Computed values

Calculations on CCHCHCHC(a) → CHCHCHC(a) + C(a) on Ru(0001) precovered with 3.9 × 10¹⁴ N atoms/cm² (periodic surface cell of 1.02 square nanometres) with harmonic transition-state theory on r2SCAN+rVV10//rev-vdW-DF2 (remark: the same calculation in rev-vdW-DF2 missed its lab check on clean surfaces' barriers; the layer rearranges into a higher form than its reference, and a lower one may exist; the search may have missed a lower arrangement of the layer) yield a log₁₀ of the forward rate constant kf (s⁻¹) at 200 °C of -6.8, a log₁₀ of the forward rate constant kf (s⁻¹) at 300 °C of -3.4, a log₁₀ of the forward rate constant kf (s⁻¹) at 400 °C of -0.9 and a log10 kb (s⁻¹ per site, unit coverages) at 300 °C of 5.3.